First-principles data

Calculations on Zn at the (310)[001] Σ5 STGB of bcc W (substituted for W, areal solute concentration 3.15 atoms/nm²) with r2SCAN + Landauer transport (remark: this method missed its lab check on pure metals' clean boundaries; may not be converged) yield a Δγ<sub>GB</sub> (specific resistance change from the clean GB) of 0.48 fΩ m², a specific resistance (resistance × area) of 1.61 fΩ m², an electron reflection coefficient R (mean) of 58.4 % and an areal Landauer conductance of 0.3625 ×10¹⁵ S/m².